We ran r2SCAN+rVV10 on C18H9F4N3O4 (space group P-1, #2) and found that its 2p orbital population per C atom (occupied states) is 2.6, its centroid of the occupied C 2p PDOS (E_VBM = 0) is -4.88 eV, its 1s orbital population per H atom (occupied states) is 0.7, its centroid of the occupied H 1s PDOS (E_VBM = 0) is -5.50 eV, its 2p orbital population per O atom (occupied states) is 4.5 and its centroid of the occupied O 2p PDOS (E_VBM = 0) is -3.61 eV.
We ran r²SCAN on Ti4CBi2 (space group Pbam, #55) and found that its 6p orbital population per Bi atom (occupied states) is 3.7 and its barycentre of the filled part of the Bi 6p band referenced to the Fermi energy is -3.45 eV.